DFT results

trigonal intermetallic Fe₂Pd (space group P3̄m1) by HSE06 → calculated bandgap 0.00 eV
Ni2CuSn (space group Fm-3m), -2% biaxial strain in the (111) plane by PBEsol → calculated bandgap 0.00 eV
Ca2LaInS4 (space group Cmmm) by HSE06 → calculated bandgap 1.22 eV
AuAl8 (space group I4/mmm) by AM05 → calculated bandgap 0.00 eV